Calculated properties

At the r²SCAN level, Ti-for-Hf substitution in a monoclinic HfO₂(010) stack with TiN(001) electrodes on both sides and 7.5 extra O per nm² (2.9 Å from the electrode's outer plane at interface 1, at a site bonded to 7 O, 9.4×10¹³ per cm²) (remark: one site in one model; not checked against measurements) shows a formation energy at the electrode's Fermi level (against hcp Ti and hcp Hf) of 1.27 eV.